DFT (r2SCAN) run on LuRhPo [F-43m] finished: reflectance at a wavelength of 450 nm = 40 %, reflectance at a wavelength of 550 nm = 39 %, reflectance at a wavelength of 633 nm = 40 %, reflectance at a wavelength of 650 nm = 40 %
DFT (r2SCAN) run on Cu4Pd2Pt [Immm, No. 71] finished: reflectance at a wavelength of 450 nm = 56 %, reflectance at a wavelength of 550 nm = 61 %, reflectance at a wavelength of 633 nm = 63 %, reflectance at a wavelength of 650 nm = 64 %
DFT (r2SCAN) run on C2ZnZr3 [P6_3/mmc, No. 194] finished: reflectance at a wavelength of 450 nm = 43 %, reflectance at a wavelength of 550 nm = 35 %, reflectance at a wavelength of 633 nm = 36 %, reflectance at a wavelength of 650 nm = 40 %
DFT (r2SCAN) run on BaGa4Zn3 [P4/mmm, No. 123] finished: reflectance at a wavelength of 450 nm = 64 %, reflectance at a wavelength of 550 nm = 62 %, reflectance at a wavelength of 633 nm = 61 %, reflectance at a wavelength of 650 nm = 62 %
DFT (r2SCAN) run on AsSc4Te3 [I4/mmm, No. 139] finished: reflectance at a wavelength of 450 nm = 30 %, reflectance at a wavelength of 550 nm = 26 %, reflectance at a wavelength of 633 nm = 20 %, reflectance at a wavelength of 650 nm = 19 %
DFT (r2SCAN) run on Ga10NiPr3 [Pmmm, No. 47] finished: reflectance at a wavelength of 450 nm = 52 %, reflectance at a wavelength of 550 nm = 55 %, reflectance at a wavelength of 633 nm = 57 %, reflectance at a wavelength of 650 nm = 56 %
DFT (r2SCAN) run on Sr2Ge [P63/mmc] finished: reflectance at a wavelength of 450 nm = 52 %, reflectance at a wavelength of 550 nm = 48 %, reflectance at a wavelength of 633 nm = 48 %, reflectance at a wavelength of 650 nm = 47 %
DFT (r2SCAN) run on BaGe2IrRu [I-4m2, No. 119] finished: reflectance at a wavelength of 450 nm = 39 %, reflectance at a wavelength of 550 nm = 42 %, reflectance at a wavelength of 633 nm = 41 %, reflectance at a wavelength of 650 nm = 41 %
DFT (r2SCAN) run on Cu3Ni3Zn2 [Pmmm, No. 47] finished: reflectance at a wavelength of 450 nm = 59 %, reflectance at a wavelength of 550 nm = 58 %, reflectance at a wavelength of 633 nm = 62 %, reflectance at a wavelength of 650 nm = 63 %
DFT (r2SCAN) run on B2TaW [Amm2, No. 38] finished: reflectance at a wavelength of 450 nm = 47 %, reflectance at a wavelength of 550 nm = 53 %, reflectance at a wavelength of 633 nm = 56 %, reflectance at a wavelength of 650 nm = 58 %
DFT (r2SCAN) run on Sn3Y2 [P4/m, No. 83] finished: reflectance at a wavelength of 450 nm = 59 %, reflectance at a wavelength of 550 nm = 59 %, reflectance at a wavelength of 633 nm = 60 %, reflectance at a wavelength of 650 nm = 60 %
DFT (r2SCAN) run on MgPdCuAl [F-43m] finished: reflectance at a wavelength of 450 nm = 45 %, reflectance at a wavelength of 550 nm = 37 %, reflectance at a wavelength of 633 nm = 77 %, reflectance at a wavelength of 650 nm = 81 %
DFT (r2SCAN) run on Cu2Mg3Y [P6_3/mmc, No. 194] finished: reflectance at a wavelength of 450 nm = 66 %, reflectance at a wavelength of 550 nm = 54 %, reflectance at a wavelength of 633 nm = 67 %, reflectance at a wavelength of 650 nm = 69 %
DFT (r2SCAN) run on Au2CuMg2Sc2Zn [P-4m2, No. 115] finished: reflectance at a wavelength of 450 nm = 35 %, reflectance at a wavelength of 550 nm = 46 %, reflectance at a wavelength of 633 nm = 61 %, reflectance at a wavelength of 650 nm = 64 %
DFT (r2SCAN) run on YCoNiB2 [I-4m2] finished: reflectance at a wavelength of 450 nm = 45 %, reflectance at a wavelength of 550 nm = 44 %, reflectance at a wavelength of 633 nm = 49 %, reflectance at a wavelength of 650 nm = 48 %
DFT (r2SCAN) run on Ag4Zn5Zr [P4/mmm, No. 123] finished: reflectance at a wavelength of 450 nm = 49 %, reflectance at a wavelength of 550 nm = 56 %, reflectance at a wavelength of 633 nm = 74 %, reflectance at a wavelength of 650 nm = 77 %
DFT (r2SCAN) run on CeSnTl2 [P4/mmm, No. 123] finished: reflectance at a wavelength of 450 nm = 61 %, reflectance at a wavelength of 550 nm = 67 %, reflectance at a wavelength of 633 nm = 70 %, reflectance at a wavelength of 650 nm = 70 %
DFT (r2SCAN) run on Sc4SnBiN2 [P-6m2] finished: reflectance at a wavelength of 450 nm = 47 %, reflectance at a wavelength of 550 nm = 54 %, reflectance at a wavelength of 633 nm = 55 %, reflectance at a wavelength of 650 nm = 55 %
r²SCAN+rVV10 run on BaPSc [P4/nmm, No. 129] finished: reflectance at a wavelength of 450 nm = 24 %, reflectance at a wavelength of 550 nm = 27 %, reflectance at a wavelength of 633 nm = 24 %, reflectance at a wavelength of 650 nm = 22 %
DFT (r2SCAN) run on GaLa5Ru2 [I4/mcm, No. 140] finished: reflectance at a wavelength of 450 nm = 59 %, reflectance at a wavelength of 550 nm = 62 %, reflectance at a wavelength of 633 nm = 64 %, reflectance at a wavelength of 650 nm = 64 %
DFT (r2SCAN) run on B6Nb2Ta3 [Cmmm, No. 65] finished: reflectance at a wavelength of 450 nm = 46 %, reflectance at a wavelength of 550 nm = 51 %, reflectance at a wavelength of 633 nm = 55 %, reflectance at a wavelength of 650 nm = 56 %
r²SCAN+rVV10 run on CTe4Y5 [I4, No. 79] finished: reflectance at a wavelength of 450 nm = 28 %, reflectance at a wavelength of 550 nm = 23 %, reflectance at a wavelength of 633 nm = 19 %, reflectance at a wavelength of 650 nm = 18 %
DFT (r2SCAN) run on Mg3W2Al18 [Fd-3m] finished: reflectance at a wavelength of 450 nm = 67 %, reflectance at a wavelength of 550 nm = 66 %, reflectance at a wavelength of 633 nm = 67 %, reflectance at a wavelength of 650 nm = 67 %
DFT (r2SCAN) run on BaZn2AlSn [I4mm] finished: reflectance at a wavelength of 450 nm = 55 %, reflectance at a wavelength of 550 nm = 56 %, reflectance at a wavelength of 633 nm = 51 %, reflectance at a wavelength of 650 nm = 51 %
DFT (r2SCAN) run on Ba2InAl4Ge3 [P-4m2] finished: reflectance at a wavelength of 450 nm = 57 %, reflectance at a wavelength of 550 nm = 57 %, reflectance at a wavelength of 633 nm = 56 %, reflectance at a wavelength of 650 nm = 56 %
DFT (r2SCAN) run on Cu2In2IrPtTi2 [P-4m2, No. 115] finished: reflectance at a wavelength of 450 nm = 42 %, reflectance at a wavelength of 550 nm = 49 %, reflectance at a wavelength of 633 nm = 55 %, reflectance at a wavelength of 650 nm = 56 %
DFT (r2SCAN) run on Al8LaSr3 [R3m, No. 160] finished: reflectance at a wavelength of 450 nm = 56 %, reflectance at a wavelength of 550 nm = 58 %, reflectance at a wavelength of 633 nm = 61 %, reflectance at a wavelength of 650 nm = 62 %
DFT (r2SCAN) run on tetragonal tantalum [P-42_1m, No. 113] finished: reflectance at a wavelength of 450 nm = 56 %, reflectance at a wavelength of 550 nm = 60 %, reflectance at a wavelength of 633 nm = 61 %, reflectance at a wavelength of 650 nm = 61 %
DFT (r2SCAN) run on Si2TeTi5 [I4/mcm, No. 140] finished: reflectance at a wavelength of 450 nm = 43 %, reflectance at a wavelength of 550 nm = 50 %, reflectance at a wavelength of 633 nm = 49 %, reflectance at a wavelength of 650 nm = 50 %
DFT (r2SCAN) run on ScRhAl [P-62m] finished: reflectance at a wavelength of 450 nm = 54 %, reflectance at a wavelength of 550 nm = 48 %, reflectance at a wavelength of 633 nm = 53 %, reflectance at a wavelength of 650 nm = 53 %
DFT (r2SCAN) run on BaGa2Mg3 [C2/m, No. 12] finished: reflectance at a wavelength of 450 nm = 59 %, reflectance at a wavelength of 550 nm = 56 %, reflectance at a wavelength of 633 nm = 57 %, reflectance at a wavelength of 650 nm = 57 %
DFT (r2SCAN) run on AlF6Zn [R-3, No. 148] finished: reflectance at a wavelength of 450 nm = 0.0 %, reflectance at a wavelength of 550 nm = 5 %, reflectance at a wavelength of 633 nm = 12 %, reflectance at a wavelength of 650 nm = 14 %